O3-NaScO2 (space group R-3m); GGA-PBEsol; electron effective mass: 1.10 m_e